Calculated properties

formula  symmetry  case  functional  remark  result
Sc2Ge2Te5  #164  ε_biax = +2.4% in the (0001) plane  DFT-LDA  -  mean atomic volume 28.0 Å3/atom
In3Sc2N5  R-3m  -  GGA-PBEsol  without LO-TO splitting  highest-frequency Γ mode without LO–TO splitting 594 cm^-1
SnGe5  #156  at p = 3 GPa  TPSS  -  N(E) within ~0.2 eV of EF 0.043 states/eV per atom
CdI2-type hafnium disulfide  -  -  GW (G0W0@PBE)  -  theoretical min. direct gap 2.688 eV
TaVIr2  P4/mmm  -  PET-OMat-S (machine-learned potential)  -  arithmetic mean of the Voigt and Reuss shear moduli 120.3 GPa; E_Hill 312.9 GPa; C11 455.5 GPa; C12 139.9 GPa; C13 184.4 GPa; C33 424.2 GPa
MoZrLiNaO6  #146  -  PET-MAD-S 1.6+D3(BJ) (machine-learned potential)  -  C44 41.49 GPa
ordered Mg0.5Cd0.5BC  #25  -  PET-OMat-S (machine-learned potential)  doubtful: it relaxed to a cell whose proportions differ from the given one's by over 8%  E_f 0.34 eV atom⁻¹
ordered Mg0.875Zn0.125O  #65  -2.25% [100] uniaxial strain, lateral dimensions fixed  rigid-ion Morse (force field)  -  strain-induced change in total energy 4.893 meV per atom; longitudinal stress in uniaxial tension (+) or compression (−) -7.560 GPa
ordered Mg0.75Zn0.25O  #221  -  GGA-PBE  doubtful: it includes the strain energy of another functional's geometry  energy relative to the Cmmm phase -2.10 meV per atom
In3PtCo2Dy3  #189  -  GGA-PBE  -  E_f -0.50 eV atom⁻¹
HfGeTi2O8  #25  ε_biax = -3% in the (001) plane  r2SCAN+rVV10  doubtful  c 12.13 angstrom
Lu2Sn2O7 (lutetium stannate)  #227  -  MACE-MPA-0 (machine-learned potential)  -  bulk modulus K 206 GPa
ZrS2 (zirconium disulfide)  -  two-dimensional (2D) nanosheet  GGA-PBEsol  -  theoretical VBM–CBM gap 1.00 eV
PtZrS2Se2  #156  -  DFT-LDA  doubtful: it includes the strain energy of another functional's geometry  E_f -1.02 eV atom⁻¹
ordered W0.25Mo0.75S1.5Se0.5  #25  shear strain of +1.2% between the [100] and [001] directions  r2SCAN+D3(BJ)  -  strain-induced change in total energy 0.705 meV per atom; shearing stress (τ) 1.019 GPa
Lu2YSc3O9  P3m1  +3% biaxial strain in the (0001) plane  r²SCAN  -  theoretical min. direct gap 4.171 eV